Calculated properties

Compound, Symmetry, Theory, dip position in the reflection spectrum [nm], Reflectivity at the dip wavelength [%]
WRu3, P-6m2, DFT (r2SCAN), 570, 65
LaPdAg4, F-43m, DFT (r2SCAN), 510, 47